* β-Cu2HgI4 (I-42m): r2SCAN and r2SCAN+rVV10 static dielectric constant 9.2